According to r2SCAN+rVV10, a lone Co atom adsorbed on Cu(111) with both in-plane lattice constants expanded by 3% (remark: this method missed its lab check on metal adatoms) has an adsorption energy from the free atom (negative if bound) of -3.111 eV.

At the PBEsol level, a single Ru adatom on Ru(0001) with a 3:1 Ru:Si mixed surface layer (remark: the same calculation in r2SCAN+rVV10 missed its lab check on metal adatoms; the added element's arrangement is assumed) shows an adsorption energy from the free atom (negative if bound) of -6.453 eV.

According to PBEsol, a single adatom of Cu on Ta(110) with one quarter of its top-layer sites taken by W (remark: the same calculation in r2SCAN+rVV10 missed its lab check on metal adatoms; the added element's arrangement is assumed) has an adsorption energy from the free atom (negative if bound) of -4.043 eV.

At the PBEsol level, a single Rh adatom on W(110) (remark: the same calculation in r2SCAN+rVV10 missed its lab check on metal adatoms) shows an adsorption energy from the free atom (negative if bound) of -7.173 eV.